Calculated properties

## YMnNi₄ (No. 65)
r2SCAN meta-GGA results
calculated density: 7.52 g/cm^3
E_compound − E_competing phases: 6 meV/atom
cohesive energy per atom: 4.65 eV per atom
total DOS at the Fermi energy: 0.58 per eV per atom

## Na₄FeO₃ (No. 8)
r2SCAN meta-GGA results
net spin moment: 0.00 μ_B/atom